When BaCdAsF (P4/nmm, #129) (-1.5% uniaxial strain along [001]) is calculated with HSE, the calculated min. direct gap is 1.614 eV and the directionally averaged hole effective mass (harmonic mean) is 0.414 m₀.

We ran r²SCAN on Co2Ag2Cu3 (R3m, #160) (at 6 GPa) and found that its V/N is 12.7 Å^3/atom.

When C14H14N4O6 (P-1, #2) (+3% uniaxial strain along [100], other dimensions held) is calculated with rVV10, the ΔE vs. the undeformed cell is 0.525 meV/atom and the σ (uniaxial, tension positive) is 0.605 GPa.

When As2SeOBr2 (Pm) is calculated with r2SCAN+D3(BJ), the electron effective mass m* is 0.48 m₀.